With r2SCAN ΔSCF on r2SCAN+rVV10 geometries, we obtain for a C atom (in C6H16NSi; bonded to H, N and 2 C; one of 2 alike) of reacted SiH3(NiPr2) (split into C6H16NSi (on Hf and O) and H (on Hf)) on bare (001) surface of monoclinic HfO2 (θ = 0.95 nm⁻²) (remark: not checked against measurements; the surface is metastable, as it has a lower form; other products may be lower) a core-level C 1s binding-energy shift (relative to C bonded to H, N and 2 C in gaseous SiH3(NiPr2)) of -0.11 eV, an initial-state part of the C 1s shift (relative to C bonded to H, N and 2 C in gaseous SiH3(NiPr2)) of 0.79 eV and a final-state (screening) part of the C 1s shift (relative to C bonded to H, N and 2 C in gaseous SiH3(NiPr2)) of -0.90 eV.